Calculated properties

Sn at the bcc Mo Σ5 (210)[001] symmetric tilt GB (solute coverage of one atom per 0.89 nm²) was studied in DFT (PBEsol) (remark: the same calculation in r2SCAN missed its lab check), where its solute binding energy at the most stable site relative to a substitutional site in bulk Mo, negative if bound equals -0.86 eV.
Ru segregated to the coincidence interface between Mo(001) and TiN(001) (area per solute 0.79 nm², supercell with 8:9 surface cells, rotation angle 45°, in-plane strains in TiN of -0.7% and -0.7%) was studied in r2SCAN meta-GGA (remark: not checked against measurements; an idealized interface, with no sites tried inside the TiN), where its solute binding energy at the most stable site relative to a substitutional site in bulk Mo, negative if bound equals -2.03 eV.